Calculated properties

Within HSE06 on r2SCAN geometries, an In atom (bonded to 4 O; to 5 O without the defect; 2.55 Å from the defect) at an O vacancy (charge +2; the missing O was bonded to 4 In; nearest metals In at 2.1 Å, In at 2.2 Å, In at 2.5 Å, In at 2.6 Å and Zn at 3.4 Å) in a-InGaZnO (In:Ga:Zn = 10:1:1) (remark: such values missed their lab check, which had only other elements; a learned potential made the glass) is found to have an indium-115 quadrupolar coupling C_Q of 145 MHz.

perovskite BaZrO3 with 2 Bi for Ba and 1 Ba vacancy in 8 formula units (lowest arrangement found, stress-free, space group P4mm, pseudocubic axes a ≤ b ≤ c) was studied in r2SCAN+rVV10 (remark: this method missed its lab check), where its soft-mode frequency along the a axis equals 134 cm-1, its soft-mode frequency along the b axis equals 134 cm-1, its soft-mode frequency along the c axis equals 234 cm-1, its soft-mode share of the a-axis lattice permittivity equals 0.21, its soft-mode share of the b-axis lattice permittivity equals 0.21 and its Δε_soft/ε_ion along c equals 0.30.

the fourth intermediate in the aqueous cleavage of the Si-Si bond of SiF3-SiF3 (a cluster model of silicon) by F⁻ (3 further explicit waters, etchant at 1 mol/L, associative path; at this point: with the bond broken and a new group on the center) was studied in ωB97M-V/SMD//B3LYP-D4, where its net atomic charge of the silicon centre from intrinsic atomic orbitals equals 2.06 e, its IAO atomic charge on the departing Si atom equals 0.96 e and its Si–O Wiberg index for the newly created bond equals 0.67.

Within rev-vdW-DF2//r2SCAN+rVV10, the removal of one surface atom as IrF4(g) on initially bare Ir(100), after adsorbing 6.8 F per nm² (1.18 nm² cell) (remark: not checked against measurements; an upper bound) is found to have an E_removal (easiest site found, any ligands from the surface) of 5.39 eV.

A C atom (in a molecule with no bond to the surface; bonded to 3 H and Si; one of 6 alike) of intact adsorbed SiMe3(NHSiMe3) on amorphous Si3N4 with 4.3 NH2 and 4.3 NH per nm² (coverage 0.86 per nm²) was studied in PBEsol ΔSCF on r2SCAN+rVV10 geometries (remark: its lab check passed, but had no case like this; one small patch, and a learned potential made the glass; the surface is metastable, as it has a lower form), where its EB(C 1s) (adsorbate-free surface E_vac = 0, calibrated to one experimental line) equals 288.28 eV.

Within r2SCAN, Cl bound to the Ru vacancy in RuTi (Pm3̄m, No. 221) (Cl coordinated by 4 Ti and 1 Ru, vacancy formation energy included, Cl from HCl releasing H₂, removed Ru referenced to elemental Ru) (remark: not checked against measurements) is found to have a heat of solution without zero-point correction of 4.31 eV and a solution energy E_sol including zero-point energy of 4.32 eV.

Within r2SCAN+rVV10, a polar Pca2_1 HfO₂(001) slab between the (110) faces of two molybdenum electrodes shorted together (8 cation planes thick, bcc Mo strained to fit the film, abrupt single-domain model, polarization counted from cubic fluorite, with 1/2 O added for each outermost cation at its top interface, polarized toward the top interface, at the interface that the polarization points toward) (remark: not checked against measurements) is found to have an O(film)–Mo(electrode) contacts per unit interface area of 17.8 per nm², a d_min(O_film–Mo_electrode) of 2.00 angstrom, a mean interfacial bond length between film O and electrode Mo of 2.20 angstrom, a Hf(film)–Mo(electrode) contacts per unit interface area of 26.7 per nm², a d_min(Hf_film–Mo_electrode) of 2.90 angstrom and a mean interfacial bond length between film Hf and electrode Mo of 3.37 angstrom.

An O atom (bonded to 3 In; 3.61 Å from the defect) at interstitial H (charge +1; as a hydroxyl; nearest metals In at 2.6 Å, Ga at 2.7 Å, In at 2.7 Å, In at 2.9 Å and In at 3.0 Å) in a-InGaZnO (In:Ga:Zn = 3:1:1) was studied in r2SCAN (remark: such values missed their lab check; a learned potential made the glass), where its ¹⁷O C_Q equals 5.55 MHz and its EFG asymmetry parameter η equals 0.21.

Within ωB97M-V/C-PCM//B3LYP-D4, Al–N bond cleavage in Al(OH)₂(H₂O)-NHAl(OH)₂(H₂O) (a cluster model of AlN) by H₂SO₄ in aqueous solution (explicit solvation by 3 extra waters, 1 molar etchant in preassociated form, bond from metal to entering group formed first) (remark: this method missed its lab check; includes the metal's uptake of water; the metal may hold too few waters; forms with a further bridge, which can be much lower, were left out) is found to have a Gibbs free energy of the reactant complex relative to the separated reactants at 25 °C of -92.4 kJ/mol, a G_rel of the 1st TS (forming Al–O bond, 25 °C, zero at separated reactants) of -45.6 kJ/mol, a G(TS2) − G(separated reactants) for Al–N bond breaking with H transfer at 25 °C of -36.8 kJ/mol and a G_rel of the product complex (25 °C, reference: infinitely separated reactants) of -149.3 kJ/mol.

A W atom occupying a Hf lattice site (WHf) in HfO₂ (Pca2₁, No. 29) (spin-3/2 center with charge -1 and roughly C1 symmetry) was studied in r2SCAN on HSE06 geometries (remark: the electron may be partly the host's own), where its net spin magnetization summed over all Hf sites equals 0.17 electrons, its net spin magnetization summed over all O sites equals 0.65 electrons and its net spin magnetization summed over all W sites equals 2.18 electrons.

Within LAK on r2SCAN geometries, an O atom (bonded to 3 In and 1 Ga; 3.73 Å from the defect) at an O vacancy holding one H (charge +1; as H on metal; the missing O was bonded to 2 In and 1 Ga; nearest metals Ga at 1.9 Å, In at 2.1 Å, In at 2.4 Å, Ga at 3.0 Å and In at 3.1 Å) in amorphous indium gallium oxide with an atomic In:Ga ratio of 2:1 (remark: such values missed their lab check; a learned potential made the glass) is found to have a ¹⁷O C_Q of 1.82 MHz.

An O atom (bonded to 4 Zn; 3.70 Å from the defect) at interstitial H (charge +1; as a hydroxyl; nearest metals Zn at 2.4 Å, Zn at 2.4 Å, Zn at 2.5 Å, In at 2.7 Å and Zn at 2.7 Å) in amorphous indium zinc oxide with an atomic In:Zn ratio of 1:5 was studied in r2SCAN (remark: not checked against measurements; a learned potential made the glass; without the cell's charged background, about 0.2 eV higher per unit of positive charge; with the core hole its sign may differ), where its initial-state oxygen 1s core-electron binding energy minus its mean value in the film without defects equals 0.02 eV and its initial-state O 1s core-level shift (CLS) from the same atom's binding energy in the pristine structure equals 0.05 eV.

Ru(PF₃)₄ adsorbed on Ru(0001) with an I precoverage of 2.5 nm⁻² (supercell area of 1.59 nm²) was studied in optB88-vdW//rev-vdW-DF2 (remark: the same calculation in rev-vdW-DF2 missed its lab check on clean surfaces; an adsorbed state may be short-lived; the layer has a lower arrangement that the search missed; the search may have missed a lower arrangement of the layer), where its formation energy taking Ru(s), HF(g), PH₃(g) and H₂(g) as the reference states equals -10.32 eV.

Within r2SCAN+rVV10, the reaction Si-H* + Ta(OEt)5 → Si-Ta(OEt)4* + EtOH (ligand exchange on a hydrogen-ended surface) on (2×1) dimer reconstruction of silicon (100) bearing one chemisorbed hydrogen atom on each dimer atom (cell area 1.18 nm²) (remark: not checked against measurements) is found to have an overall activation energy (maximum energy increase from any state to any later state, including desorption) of 1.27 eV.

Within HSE06-D3//r2SCAN+rVV10, EtOH adsorbed on bare 4H-SiC(11-20) (adsorbed without dissociation, 0.93/nm²) (remark: the same calculation in r2SCAN+rVV10 missed its lab check; at best metastable, as a reacted form is lower in r2SCAN+rVV10) is found to have an adsorbate binding energy Eb (more negative = stronger binding) of -1.86 eV.

perovskite SrHfO3 with 1 Zn for Hf and 2 La for Sr in 8 formula units (lowest arrangement found, stress-free, space group P1, pseudocubic axes a ≤ b ≤ c, single domain at 0 K and fixed strain) was studied in LDA (remark: the same calculation in r2SCAN+rVV10 missed its lab check), where its average total (electronic + ionic) dielectric constant equals 27.7, its static dielectric constant along a equals 28.3, its static κ along the b axis equals 27.2 and its static relative permittivity along the c axis equals 27.4.

Within PBEsol, ZnO:Li,Ga (16.7 and 16.7 cat%, respectively), layered hexagonal structure with the layers fixed flat (fully relaxed Zn₃₂Li₈Ga₈O₄₈ supercell, one special quasi-random structure) (remark: the same calculation in HSE06 missed its lab check) is found to have a calculated band gap (counting any defect levels) of 0.58 eV.

Within r2SCAN+rVV10, one Xe atom in a-SiO₂ (normal density, bond-switching model) (at rest in the lowest-energy site of one cell, centered 3.22 Å from the nearest atom of the pristine glass, shortest contact Xe–O 3.28 Å) (remark: the glass is a bond-switching model) is found to have a highest harmonic frequency from the guest-only partial Hessian of 60 cm-1, a 2nd highest harmonic frequency of the guest (host atoms fixed) of 30 cm-1 and a rigid-host harmonic frequency ω of guest mode 3 (in descending order of frequency) of 30 cm-1.

the reaction Si2Cl6* → SiCl2SiCl3* + Cl* on Ni/Si-terminated NiSi(111) precovered with 6.9 CO per nm² (1.16 nm² cell) was studied in RPBE//rev-vdW-DF2 (remark: the surface itself rearranges; the barrier may be too low, as DFT didn't follow the whole path), where its transition-state energy referenced to the vapour-phase reactant equals 2.21 eV.

A Zn atom (neighbours O at 2.00, 2.01 and 2.04 Å; H at 1.69 Å; nearest metal Zn at 2.85 Å; 1.69 Å from the defect) at an O vacancy holding one H (charge 0; as H on metal; the missing O was bonded to 1 Ga and 3 Zn; nearest metals Zn at 1.6 Å, Ga at 1.8 Å, Zn at 2.2 Å, Zn at 2.7 Å and Zn at 3.5 Å) in amorphous In-Ga-Zn oxide (In:Ga:Zn = 1:3:6) was studied in HSE06 on r2SCAN geometries (remark: a learned potential made the glass; this form is never the stable one in HSE06), where its s-like net spin within the atom's PAW radius equals 0.003 electrons, its atomic p spin population (PAW sphere) equals 0.005 electrons and its on-site d spin population (PAW sphere) equals 0.007 electrons.

The metal atom (of those within 4 Å) whose 1s level changes most at an O vacancy (charge +2) in amorphous In-Ga oxide (In:Ga = 1:5) was studied in r2SCAN ΔSCF (remark: not checked against measurements; a learned potential made the glass; without the cell's charged background, about 0.2 eV higher per unit of positive charge; some sites include a lasting rearrangement of the glass), where its ΔEB(Ga 2p) relative to the Ga average in the defect-free film (mean of 32 sites where the atom is Ga) equals 0.40 eV, its lowest Ga 2p chemical shift from the mean gallium binding energy in the defect-free film (32 sites where the atom is gallium) equals -0.78 eV, its Eb(Ga 2p, highest of 32 Ga sites) − Eb(Ga 2p, defect-free film mean) equals 1.09 eV, its mean Ga 2p core-level binding-energy shift over the 28 sites bonded to 4 O (relative to the Ga mean in the defect-free film) equals 0.48 eV and its mean Ga 2p core-level binding-energy shift over the 4 sites bonded to 5 O (relative to the Ga mean in the defect-free film) equals -0.11 eV.

the aqueous conversion of [Ce(C7H3NO4)(H2O)6]⁺ (capped square antiprismatic, doublet, ligand bound by 2 carboxyl O and 1 ring N) to [Ce(C7H3NO4)(H2O)4]⁺ (capped trigonal prismatic, doublet, ligand bound by 2 carboxyl O and 1 ring N) (balanced by liquid water; ligand, in any protonation state: dipicolinate) was studied in PBE0-D3(BJ)/SMD//B3LYP-D4 with no outer waters (remark: not checked against measurements), where its standard Gibbs free energy change at 25 °C equals 2.7 kJ/mol.

a substrate-free SnO₂ film (tetragonal rutile, P42/mnm) with (100) orientation and 6 layers of cations (2×1 supercell, 2 NH₃ adsorbed on each surface per 30 Å² cell) was studied in r2SCAN+rVV10 (remark: not checked against measurements), where its in-plane surface stress τ in the direction of the 6.40 Å cell vector (positive in tension) equals 1.19 N/m, its surface stress component perpendicular to the 6.40 Å axis (positive in tension) equals -0.40 N/m and its magnitude of the surface shear stress along the 6.40 Å cell edge equals 0.20 N/m.

Within rev-vdW-DF2//r2SCAN+rVV10, MoO₂Cl₂ on unpassivated GaSb(110) (adsorbed without dissociation, 0.63/nm²) (remark: the same calculation in r2SCAN+rVV10 missed its lab check) is found to have an adsorbate binding energy Eb (more negative = stronger binding) of -1.13 eV.

Within DD-RSH-CAM, a Pd atom occupying a Ba lattice site (PdBa) in tetragonal BaTiO₃ (P4mm, No. 99) (remark: the perfect host is probably unstable at 0 K) is found to have a shortest Pd–O separation, defect charge +2 of 1.86 angstrom, an off-centre displacement of the Pd atom at charge +2 of 1.06 angstrom, a shortest Pd–O separation, defect charge +1 of 1.90 angstrom, an off-centre displacement of the Pd atom at charge +1 of 1.37 angstrom, a shortest Pd–O separation, defect charge 0 of 2.01 angstrom and an off-centre displacement of the Pd atom at charge 0 of 1.53 angstrom.

Within RPBE//rev-vdW-DF2, the reaction Pt(CH3)3(Cp)* → Pt(CH3)3* + (Cp)* on Si-terminated PtSi(011) (axes b < a < c) precovered with 5.7 Cl per nm² (supercell area of 1.58 nm²) (remark: the surface itself rearranges; the layer rearranges into a higher form than its reference, and a lower one may exist; DFT didn't follow the whole path; the reactant is unbound in this method, so this means little) is found to have an activation energy (Ea) relative to the adsorbed reactant state of 2.03 eV.

NH₂ on unpassivated NiO(100) (adsorbed without dissociation, 0.73/nm²) was studied in r2SCAN+rVV10 (remark: no Hubbard U), where its surface deformation energy equals 0.23 eV, its adsorbate preparation energy equals 0.04 eV, its interaction energy (E_int) of the distorted fragments, adsorbate and surface equals -1.69 eV, its non-local van der Waals contribution to the adsorption energy equals -0.13 eV, its adsorption ΔZPE equals 0.14 eV and its ω_max of the adsorbate (harmonic) equals 3570 cm-1.

Within HSE06 on r2SCAN geometries, an In atom (bonded to 6 O; to 5 O without the defect; 2.71 Å from the defect) at interstitial H (charge +1; as a hydroxyl; nearest metals Ga at 2.6 Å, Zn at 2.6 Å, In at 2.7 Å, In at 2.7 Å and In at 2.7 Å) in a-InGaZnO (In:Ga:Zn = 2:3:1) (remark: such values missed their lab check, which had only other elements; a learned potential made the glass; the structure isn't a minimum in HSE06; includes a lasting rearrangement of the glass) is found to have an indium-115 quadrupolar coupling C_Q of -176 MHz.

Within r2SCAN, an excess oxygen atom in a-NbN (in the deepest energy well of each simulation box, averaged over boxes) (remark: a most stable site has a host atom moved to another place, and a lower one may have been missed; a learned potential made the glass) is found to have a r_min from O to the host of 2.11 angstrom and a CN of O of 4.3.

Mn substituting for Cu at the Σ5 (310)[001] symmetric tilt grain boundary in θ-CuAl2 (boundary loaded with 1.1 solute atoms per nm²) was studied in LDA (remark: may include another fault beside the boundary; the solute's site lies off the boundary plane; the functionals differ on the solute's moment), where its Mn impurity moment equals 1.26 μ_B.

The N-N pair (NS–NS) in 2H-WS₂ (P6₃/mmc, No. 194) (2H polytype, at the measured lattice, charge 0, Cs symmetry, atom: one of the defect's two N, with 3 W as neighbours) was studied in r2SCAN, where its ωE (stiffest axis, all other atoms clamped) equals 599 cm-1, its single-atom vibrational frequency along the axis of intermediate stiffness with all other atoms frozen equals 587 cm-1 and its lowest vibrational wavenumber from the single-atom partial Hessian (all other atoms frozen) equals 564 cm-1.

The Zn-Li pair (ZnGa–LiGa) in hexagonal GaN (net magnetization 1 μB (q = -2), 0 μB (q = -3)) was studied in r2SCAN (remark: the pair isn't bound at some charges; such values missed their lab check), where its emission FWHM at 0 K for hole capture in charge state -3 equals 0.33 eV.